Simulation summary

| Formula | Space group | Case | Theory | Result |
|---|---|---|---|---|
| As<sub>2</sub>Ru<sub>2</sub>SeTe | P-1, no. 2 | at 4 GPa | WC | calculated E<sub>g</sub> (direct) 0.940 eV |
| HgMg<sub>4</sub>Se<sub>2</sub>Te<sub>3</sub> | R3m, no. 160 | +1.6% [11-20] uniaxial strain, lateral dimensions fixed | hybrid DFT (HSE06) | calculated E<sub>g</sub> (direct) 1.486 eV; hole effective mass (harmonic mean over directions) 0.311 m₀ |